| Compound | Space group | Case | Functional | Result |
|---|---|---|---|---|
| mercury telluride | Pnma | - | r2SCAN+rVV10 | dNN(Hg–Te) 2.76 Å |
| YAlTeO₆ | P3̄1c | - | DFT (r2SCAN) | m* of holes parallel to the (001) plane 5.6 m_0; m*h,∥c 2.7 m_0 |
| Mg₃HgO₄ | Cmmm | - | DFT (r2SCAN) | VB1–VB2 splitting 0.18 eV |
| La3CO2 | P-3m1 | - | DFT (r2SCAN) | average volume of lanthanum atoms by Bader partitioning 21.2 Å³; average volume of carbon atoms by Bader partitioning 18.7 Å³; average volume of oxygen atoms by Bader partitioning 14.9 Å³ |
| CaAu₆Zn₆ | Immm | - | DFT (r2SCAN) | N(EF) with SOC 0.26 per eV per atom |
| Sc5CdZn4 | P4/mmm | - | DFT (r2SCAN) | real permittivity ε′ at 633 nm 0.97; imaginary part of the relative permittivity at 633 nm 17 |
| Ca2La2CuTi3O12 | P4/mmm | - | r2SCAN+U | magnetic moment per atom 0.0 Bohr magnetons per atom |
| BiZr₂O₂ | I4/mmm | - | DFT (r2SCAN) | lightness (L*) 68; a* value -4; b* value -2; CIELAB chroma 5 |
| Fe₄GeAs₃ | Pm | - | DFT (r2SCAN) | Fe 3d electron count per atom (filled states) 6.9; occupied Fe 3d band centre relative to EF -2.62 eV; Ge 4s electron count per atom (filled states) 1.5; occupied Ge 4s band centre relative to EF -9.16 eV; Ge 4p electron count per atom (filled states) 2.9; occupied Ge 4p band centre relative to EF -3.89 eV |
| silver tricyanomethanide | Ima2 | - | r2SCAN+rVV10 | V/N 15 Å3/atom |
| body-centered tetragonal tin | I4/mmm | - | DFT (r2SCAN) | ⟨q_Bader⟩(Sn) 0.00 e |
| orthorhombic holmium manganite | - | - | r2SCAN+U | ⟨q_Bader⟩(Ho) 2.20 e; ⟨q_Bader⟩(Mn) 1.80 e; ⟨q_Bader⟩(O) -1.33 e |
| BaOs₂O₈ | C2/m | 189Os Mössbauer parameters | r2SCAN+rVV10 | δ(Os) relative to the ¹⁸⁹Ir source -2.74 mm/s |
| HgGa2Se3S | P1 | - | r2SCAN+rVV10 | dNN(Ga–S) 2.29 Å; dNN(Ga–Se) 2.41 Å; dNN(Hg–S) 2.58 Å |
| Pd5HgSe | P4/mmm | - | DFT (r2SCAN) | shear elastic modulus 43.4 GPa; Young's modulus (Y) 118 GPa; Poisson ratio 0.36; calculated density 11.6 g/cm3; incompressibility K 146 GPa; universal elastic anisotropy index 0.28 |
| Ba₃CaRuO₆ | R3̄c | - | DFT (r2SCAN) | electron DOS mass mde 16 m_0; Nc at 300 K 1.6e+21 per cm³; energy separation to the next conduction band of the same spin 0.00 eV; hole effective mass mh* 3.7 m_0; effective hole mass for density of states calculations 3.5 m_0; effective valence band density of states (300 K) 1.7e+20 per cm³ |
| Ba₂Au₇As | P4̄m2 | - | DFT (r2SCAN) | magnitude of the As quadrupole coupling constant 82.4 MHz; highest-frequency As NQR line 41.2 MHz |
| TaRhIrAl | I4̄m2 | - | DFT (r2SCAN) | λ at the reflectance dip 570 nm; reflectivity at the dip 49 % |
| Na₂NpMoO₆ | P2₁/c | - | DFT (r2SCAN) | energy above the convex hull 138 meV per atom; atomization energy per atom 5.46 eV/atom; calculated density 6.20 g/cm3; ΔHf (incl. SOC) -2.542 eV/atom |
| C₁₀H₁₀FNO₃S | P1̄ | - | r2SCAN+rVV10 | calculated Eg (direct) 2.07 eV |
| Sc₂Ir₅ZnSi₂ | P4/mbm | - | DFT (r2SCAN) | reflectivity (450 nm) 46 %; reflectivity (550 nm) 55 %; reflectivity (633 nm) 58 %; reflectivity (650 nm) 58 % |
| Pd₂Zn₁₃ | C2/m | - | DFT (r2SCAN) | V/N 14 Å3/atom |
| Cs₂LiAcCl₆ | Fm3̄m | - | r2SCAN+rVV10 | formation energy from the elements -2.5 eV/atom |
| PtGa₅ | I4/mcm | - | DFT (r2SCAN) | formation energy from the elements -0.3 eV/atom |
| LaNi₂PN | Cmcm | - | DFT (r2SCAN) | absorptive part of the interband relative permittivity at 3 eV 8.0; absorptive part of the interband relative permittivity at 5 eV 6.6 |
| Hg₃Te₂Br₂ | I2₁3 | - | r2SCAN+rVV10 | pressure coefficient of the band gap dE_g/dP -168 meV/GPa; calculated band gap volume deformation potential 3.81 eV; calculated derivative of the smallest direct gap with respect to ln V 3.14 eV; incompressibility K 22.7 GPa |
| PbAm₃I₈ | P3m1 | - | r2SCAN+rVV10 | formation energy from the elements -1.4 eV/atom |
| Lu6MoSb2 | P-62m | - | r2SCAN+rVV10 | solar energy absorption of an opaque layer 49 %; visible transmittance T_vis at a film thickness of 10 nm 24 %; width of the energy range where the principal components of Re ε differ in sign 0.00 eV; average imaginary part of the interband relative permittivity (800–2500 nm) 29 |
| Li₂CeCoF₈ | Cmmm | - | r2SCAN+U | hole eff. mass (b direction) 46 m_0; effective mass of holes in the a direction 48 m_0 |
| CaNi₂Sn₃ | C2/m | - | DFT (r2SCAN) | plasma frequency ωp 3.49 eV; Fermi velocity vF (rms) 4.92 ×10⁵ m/s; ρ0λ product 21.0 ×10⁻¹⁶ Ω m²; minimum plasma frequency 2.44 eV; ωp,max 4.47 eV; resistivity scaling figure of merit ρλ for the best axis 13.5 ×10⁻¹⁶ Ω m² |
| In₄SeS₃ | Pmn2₁ | - | r2SCAN+rVV10 | pressure coefficient of the band gap dE_g/dP -430 meV/GPa; calculated band gap volume deformation potential 6.26 eV; calculated derivative of the smallest direct gap with respect to ln V 3.48 eV; incompressibility K 14.6 GPa |
| CaIrAs | P2₁3 | - | DFT (r2SCAN) | electronic DOS at the Fermi energy 0.20 per eV per atom |